DFT results

With HSE06, we obtain for Ir at the Al position (IrAl) in AlN (charge 0, spin 1, about C3v symmetry, nucleus: N with 3 Al at 1.85 to 1.88 Å and 1 Ir at 2.07 Å, 2.07 Å from the atom with the most spin, mean of 3 alike) a p-projected spin magnetization within the atom's PAW sphere of 0.095 electrons.